Relaxed structures from a DFT study of these cases:
- the reaction Ga* + Cl* + CF3COOH(g) → Ga(CF3COO)* + HCl(g) at a top Ga atom (originally bonded to 3 N and 2 Cl) on GaN(0001), with three Cl for every four top Ga atoms
- a top Ga atom (originally bonded to 3 N and 2 Cl) carrying 1 CF3COO (the surface has 1 Cl fewer) on GaN(0001), with three Cl for every four top Ga atoms

They can include metastable forms and reference structures, such as a clean host or a free molecule. Learned potentials proposed many of the starting structures, and made any amorphous part.

A slab (C2Cl8F3Ga48H9N48O2), relaxed in r2SCAN+rVV10 with the first 57 atoms held:
120
Lattice="11.0056 0 0 -5.5028 9.5311 0 0 0 32.5" pbc="T T F"
H 1.829 0.009 6
H -0.906 1.589 6
H 1.829 3.167 6
H 7.332 3.187 6
H 4.597 4.766 6
H 7.332 6.345 6
H 1.829 6.364 6
H -0.906 7.943 6
H 1.829 9.522 6
N 7.339 0.003 7.02
N 4.586 1.589 6.954
N 10.085 1.589 7.02
N 1.836 3.18 7.02
N 7.339 3.174 7.02
N -0.917 4.766 6.954
N 4.582 4.766 7.02
N -3.667 6.357 7.02
N 1.836 6.351 7.02
N -0.921 7.943 7.02
N 4.586 7.943 6.954
N -3.667 9.528 7.02
Ga 3.708 0.068 7.603
Ga 0.917 1.589 7.639
Ga 6.341 1.589 7.603
Ga 3.708 3.109 7.603
Ga -1.795 3.245 7.603
Ga 0.838 4.766 7.603
Ga 6.42 4.766 7.639
Ga -1.795 6.286 7.603
Ga 3.708 6.422 7.603
Ga 0.917 7.943 7.639
Ga 6.341 7.943 7.603
Ga 3.708 9.463 7.603
N 3.668 0 9.56
N 9.171 0 9.56
N 0.917 1.589 9.56
N 6.42 1.589 9.56
N -1.834 3.177 9.56
N 3.668 3.177 9.56
N 0.917 4.766 9.56
N 6.42 4.766 9.56
N -1.834 6.354 9.56
N 3.668 6.354 9.56
N -4.586 7.943 9.56
N 0.917 7.943 9.56
Ga 1.834 0 10.198
Ga 7.337 0 10.198
Ga -0.917 1.589 10.198
Ga 4.586 1.589 10.198
Ga 1.834 3.177 10.198
Ga 7.337 3.177 10.198
Ga -0.917 4.766 10.198
Ga 4.586 4.766 10.198
Ga -3.669 6.354 10.198
Ga 1.834 6.354 10.198
Ga -0.917 7.943 10.198
Ga 4.586 7.943 10.198
N 1.814 -0.001 12.139
N 7.368 -0.001 12.148
N 4.599 1.558 12.126
N 1.846 3.174 12.12
N 7.307 3.197 12.14
N -0.92 4.763 12.138
N 4.583 4.779 12.137
N 1.817 6.362 12.137
N -0.913 7.936 12.141
N -0.917 1.602 12.15
N -3.655 6.349 12.16
N 4.585 7.936 12.16
Ga 3.692 3.159 12.724
Ga 9.203 0.005 12.823
Ga 0.924 1.604 12.783
Ga 6.436 1.582 12.779
Ga 9.14 3.193 12.772
Ga 0.916 4.755 12.761
Ga 6.401 4.787 12.828
Ga -1.815 6.348 12.821
Ga 3.642 6.354 12.796
Ga 6.421 7.93 12.812
Ga 0.918 7.961 12.796
Ga -1.853 9.512 12.769
N 3.725 3.117 14.637
N 0.946 1.642 14.73
N 6.443 1.571 14.718
N 9.093 3.216 14.702
N 0.933 4.729 14.69
N 3.594 6.346 14.747
N 0.925 7.991 14.735
N -1.875 9.498 14.703
N 9.257 0.033 14.806
N 6.355 4.813 14.796
N -1.775 6.338 14.789
N 6.427 7.926 14.758
Ga 4.606 1.531 15.265
Ga 1.92 3.21 15.338
Ga 1.801 0.007 15.375
Ga 7.39 0.018 15.408
Ga -0.887 1.698 15.355
Ga 7.274 3.196 15.413
Ga -0.868 4.721 15.409
Ga 4.497 4.748 15.381
Ga 1.757 6.358 15.382
Ga 4.597 7.903 15.437
Ga -0.898 7.963 15.41
Ga -3.643 6.36 15.465
O 4.533 1.312 17.158
Cl -0.502 3.051 17.233
Cl 3.104 4.087 17.233
Cl 0.644 6.225 17.314
O -0.972 8.583 17.252
Cl 1.496 0.29 17.51
Cl 6.879 3.26 17.531
Cl 4.623 7.232 17.501
Cl 2.118 9.523 17.549
Cl -3.097 6.384 17.554
C 4.458 0.2 17.742
C 4.315 0.273 19.286
F 3.658 1.373 19.643
F 5.535 0.313 19.831
F -1.827 8.739 19.75

A slab (C2Cl8F3Ga48H9N48O2), relaxed in r2SCAN+rVV10 with the first 57 atoms held:
120
Lattice="11.0056 0 0 -5.5028 9.5311 0 0 0 32.5" pbc="T T F"
H 1.829 0.009 6
H -0.906 1.589 6
H 1.829 3.167 6
H 7.332 3.187 6
H 4.597 4.766 6
H 7.332 6.345 6
H 1.829 6.364 6
H -0.906 7.943 6
H 1.829 9.522 6
N 7.339 0.003 7.02
N 4.586 1.589 6.954
N 10.085 1.589 7.02
N 1.836 3.18 7.02
N 7.339 3.174 7.02
N -0.917 4.766 6.954
N 4.582 4.766 7.02
N -3.667 6.357 7.02
N 1.836 6.351 7.02
N -0.921 7.943 7.02
N 4.586 7.943 6.954
N -3.667 9.528 7.02
Ga 3.708 0.068 7.603
Ga 0.917 1.589 7.639
Ga 6.341 1.589 7.603
Ga 3.708 3.109 7.603
Ga -1.795 3.245 7.603
Ga 0.838 4.766 7.603
Ga 6.42 4.766 7.639
Ga -1.795 6.286 7.603
Ga 3.708 6.422 7.603
Ga 0.917 7.943 7.639
Ga 6.341 7.943 7.603
Ga 3.708 9.463 7.603
N 3.668 0 9.56
N 9.171 0 9.56
N 0.917 1.589 9.56
N 6.42 1.589 9.56
N -1.834 3.177 9.56
N 3.668 3.177 9.56
N 0.917 4.766 9.56
N 6.42 4.766 9.56
N -1.834 6.354 9.56
N 3.668 6.354 9.56
N -4.586 7.943 9.56
N 0.917 7.943 9.56
Ga 1.834 0 10.198
Ga 7.337 0 10.198
Ga -0.917 1.589 10.198
Ga 4.586 1.589 10.198
Ga 1.834 3.177 10.198
Ga 7.337 3.177 10.198
Ga -0.917 4.766 10.198
Ga 4.586 4.766 10.198
Ga -3.669 6.354 10.198
Ga 1.834 6.354 10.198
Ga -0.917 7.943 10.198
Ga 4.586 7.943 10.198
N 7.32 0.004 12.137
N 4.587 1.582 12.143
N 1.814 3.172 12.139
N 7.368 3.18 12.148
N 4.601 4.735 12.124
N 1.846 6.355 12.12
N 7.307 6.369 12.14
N -0.918 7.941 12.135
N 4.581 7.956 12.14
N 10.09 1.583 12.158
N -0.919 4.779 12.152
N -3.655 9.53 12.16
Ga 3.691 6.336 12.724
Ga 9.145 0 12.797
Ga 0.918 1.576 12.818
Ga 6.42 1.606 12.791
Ga -1.803 3.183 12.824
Ga 3.65 3.158 12.768
Ga 0.924 4.781 12.776
Ga 6.436 4.758 12.785
Ga -1.866 6.37 12.772
Ga 0.917 7.933 12.766
Ga 6.401 7.964 12.822
Ga -1.815 9.525 12.821
N 3.725 6.292 14.636
N 6.428 1.636 14.731
N 3.628 3.145 14.702
N 6.442 4.748 14.722
N 0.947 4.819 14.725
N -1.913 6.395 14.702
N 0.933 7.906 14.694
N 3.595 9.525 14.749
N 0.923 1.571 14.761
N -1.749 3.21 14.807
N 6.355 7.989 14.792
N -1.775 9.515 14.788
Ga 4.606 4.708 15.268
Ga 1.919 6.386 15.339
Ga 7.26 0.005 15.383
Ga 4.605 1.609 15.407
Ga 10.1 1.55 15.442
Ga 1.802 3.185 15.373
Ga 7.39 3.193 15.409
Ga -0.886 4.875 15.35
Ga 7.274 6.374 15.413
Ga -0.869 7.899 15.414
Ga 4.497 7.924 15.378
Ga 1.859 0.004 15.464
O 4.525 2.225 17.249
O 4.529 4.485 17.16
Cl -0.501 6.226 17.234
Cl 3.108 7.267 17.232
Cl 0.643 9.401 17.314
Cl 10.129 0.89 17.508
Cl 1.496 3.472 17.508
Cl 6.876 6.435 17.53
Cl 2.403 0.023 17.553
Cl 7.612 3.165 17.55
C 4.45 3.372 17.741
C 4.298 3.439 19.285
F 3.664 4.552 19.645
F 3.63 2.385 19.738
F 5.515 3.446 19.837

A slab (C2Cl8F3Ga48H9N48O2), relaxed in r2SCAN+rVV10 with the first 57 atoms held:
120
Lattice="11.0056 0 0 -5.5028 9.5311 0 0 0 32.5" pbc="T T F"
H 1.829 0.009 6
H -0.906 1.589 6
H 1.829 3.167 6
H 7.332 3.187 6
H 4.597 4.766 6
H 7.332 6.345 6
H 1.829 6.364 6
H -0.906 7.943 6
H 1.829 9.522 6
N 7.339 0.003 7.02
N 4.586 1.589 6.954
N 10.085 1.589 7.02
N 1.836 3.18 7.02
N 7.339 3.174 7.02
N -0.917 4.766 6.954
N 4.582 4.766 7.02
N -3.667 6.357 7.02
N 1.836 6.351 7.02
N -0.921 7.943 7.02
N 4.586 7.943 6.954
N -3.667 9.528 7.02
Ga 3.708 0.068 7.603
Ga 0.917 1.589 7.639
Ga 6.341 1.589 7.603
Ga 3.708 3.109 7.603
Ga -1.795 3.245 7.603
Ga 0.838 4.766 7.603
Ga 6.42 4.766 7.639
Ga -1.795 6.286 7.603
Ga 3.708 6.422 7.603
Ga 0.917 7.943 7.639
Ga 6.341 7.943 7.603
Ga 3.708 9.463 7.603
N 3.668 0 9.56
N 9.171 0 9.56
N 0.917 1.589 9.56
N 6.42 1.589 9.56
N -1.834 3.177 9.56
N 3.668 3.177 9.56
N 0.917 4.766 9.56
N 6.42 4.766 9.56
N -1.834 6.354 9.56
N 3.668 6.354 9.56
N -4.586 7.943 9.56
N 0.917 7.943 9.56
Ga 1.834 0 10.198
Ga 7.337 0 10.198
Ga -0.917 1.589 10.198
Ga 4.586 1.589 10.198
Ga 1.834 3.177 10.198
Ga 7.337 3.177 10.198
Ga -0.917 4.766 10.198
Ga 4.586 4.766 10.198
Ga -3.669 6.354 10.198
Ga 1.834 6.354 10.198
Ga -0.917 7.943 10.198
Ga 4.586 7.943 10.198
N 1.864 0.023 12.133
N 4.598 1.591 12.148
N 1.809 3.18 12.143
N 7.366 3.182 12.15
N 4.585 4.747 12.13
N 1.844 6.359 12.137
N 7.305 6.355 12.121
N -0.916 7.932 12.138
N 4.579 7.947 12.132
N 10.085 1.571 12.164
N -0.921 4.771 12.151
N 1.824 9.529 12.151
Ga -4.585 7.977 12.737
Ga 0.916 1.58 12.813
Ga 6.435 1.603 12.801
Ga -1.804 3.174 12.826
Ga 3.644 3.168 12.773
Ga 0.916 4.786 12.796
Ga 6.415 4.754 12.776
Ga 3.685 6.345 12.768
Ga -1.873 6.357 12.754
Ga 0.915 7.933 12.8
Ga -1.804 9.527 12.8
Ga 3.652 9.511 12.82
N -4.578 8.026 14.645
N 3.617 3.155 14.708
N 6.406 4.746 14.715
N 0.911 4.818 14.747
N 3.716 6.318 14.701
N -1.955 6.366 14.688
N 0.905 7.91 14.737
N 0.924 1.567 14.758
N 6.456 1.632 14.752
N -1.756 3.184 14.808
N -1.752 9.517 14.764
N 3.634 9.466 14.786
Ga 4.577 4.714 15.337
Ga 7.213 6.394 15.312
Ga 1.889 0.008 15.403
Ga 4.615 1.611 15.354
Ga 1.784 3.189 15.382
Ga 7.39 3.208 15.407
Ga -0.921 4.859 15.379
Ga 1.887 6.371 15.413
Ga -0.914 7.868 15.392
Ga 4.632 7.888 15.377
Ga 1.79 9.514 15.433
Ga 10.105 1.528 15.454
O 4.485 2.031 17.222
O 4.513 4.29 17.212
Cl 5.894 6.798 17.195
Cl -0.775 6.303 17.268
Cl 6.542 0.023 17.471
Cl 10.051 0.912 17.531
Cl 1.429 3.335 17.518
Cl 7.658 3.64 17.518
Cl 2.537 6.684 17.466
Cl -3.095 9.3 17.497
C 4.416 3.164 17.753
C 4.281 3.16 19.298
F 3.54 2.137 19.703
F 3.746 4.294 19.731
F 5.507 3.033 19.822

A slab (C2Cl8F3Ga48H9N48O2), relaxed in r2SCAN+rVV10 with the first 57 atoms held:
120
Lattice="11.0056 0 0 -5.5028 9.5311 0 0 0 32.5" pbc="T T F"
H 1.829 0.009 6
H -0.906 1.589 6
H 1.829 3.167 6
H 7.332 3.187 6
H 4.597 4.766 6
H 7.332 6.345 6
H 1.829 6.364 6
H -0.906 7.943 6
H 1.829 9.522 6
N 7.339 0.003 7.02
N 4.586 1.589 6.954
N 10.085 1.589 7.02
N 1.836 3.18 7.02
N 7.339 3.174 7.02
N -0.917 4.766 6.954
N 4.582 4.766 7.02
N -3.667 6.357 7.02
N 1.836 6.351 7.02
N -0.921 7.943 7.02
N 4.586 7.943 6.954
N -3.667 9.528 7.02
Ga 3.708 0.068 7.603
Ga 0.917 1.589 7.639
Ga 6.341 1.589 7.603
Ga 3.708 3.109 7.603
Ga -1.795 3.245 7.603
Ga 0.838 4.766 7.603
Ga 6.42 4.766 7.639
Ga -1.795 6.286 7.603
Ga 3.708 6.422 7.603
Ga 0.917 7.943 7.639
Ga 6.341 7.943 7.603
Ga 3.708 9.463 7.603
N 3.668 0 9.56
N 9.171 0 9.56
N 0.917 1.589 9.56
N 6.42 1.589 9.56
N -1.834 3.177 9.56
N 3.668 3.177 9.56
N 0.917 4.766 9.56
N 6.42 4.766 9.56
N -1.834 6.354 9.56
N 3.668 6.354 9.56
N -4.586 7.943 9.56
N 0.917 7.943 9.56
Ga 1.834 0 10.198
Ga 7.337 0 10.198
Ga -0.917 1.589 10.198
Ga 4.586 1.589 10.198
Ga 1.834 3.177 10.198
Ga 7.337 3.177 10.198
Ga -0.917 4.766 10.198
Ga 4.586 4.766 10.198
Ga -3.669 6.354 10.198
Ga 1.834 6.354 10.198
Ga -0.917 7.943 10.198
Ga 4.586 7.943 10.198
N 1.845 0.03 12.122
N 4.603 1.581 12.132
N 10.057 1.572 12.133
N 1.832 3.184 12.129
N 7.344 3.202 12.143
N 4.58 4.757 12.136
N 4.596 7.939 12.139
N 1.824 9.52 12.145
N -0.899 4.761 12.166
N 1.839 6.365 12.15
N 7.333 6.358 12.15
N -0.932 7.918 12.15
Ga 0.887 1.607 12.744
Ga 6.44 1.604 12.773
Ga -1.826 3.174 12.808
Ga 3.667 3.157 12.769
Ga 0.944 4.771 12.82
Ga 6.402 4.776 12.801
Ga -1.847 6.326 12.827
Ga 3.679 6.351 12.793
Ga 0.897 7.937 12.806
Ga -4.569 7.978 12.756
Ga -1.822 9.529 12.77
Ga 3.657 9.503 12.799
N 3.691 0 14.713
N 0.843 1.627 14.652
N 6.466 1.622 14.707
N 3.674 3.116 14.701
N 6.377 4.795 14.749
N 3.705 6.347 14.732
N -4.537 8.052 14.69
N -1.818 3.159 14.755
N 0.994 4.766 14.785
N -1.881 6.289 14.811
N 0.862 7.935 14.754
N 3.639 9.454 14.762
Ga 1.861 0.126 15.313
Ga 4.634 1.568 15.333
Ga 10.055 1.544 15.403
Ga 1.859 3.113 15.39
Ga 7.354 3.225 15.381
Ga 4.543 4.726 15.41
Ga 1.875 6.387 15.429
Ga 7.256 6.403 15.384
Ga -0.97 7.912 15.407
Ga 4.646 7.903 15.394
Ga 1.801 9.518 15.358
Ga -0.87 4.72 15.45
O 7.004 0.317 17.224
O 5.033 1.421 17.208
Cl 2.174 1.46 17.2
Cl 5.942 6.987 17.27
Cl 10.004 0.953 17.493
Cl 7.41 3.611 17.517
Cl 3.93 4.318 17.459
Cl -0.29 4.433 17.523
Cl 2.243 7.075 17.459
Cl -1.451 7.89 17.524
C 6.055 0.942 17.753
C 6.122 1.062 19.298
F 7.378 1.19 19.707
F 5.41 2.097 19.725
F 0.111 9.472 19.826
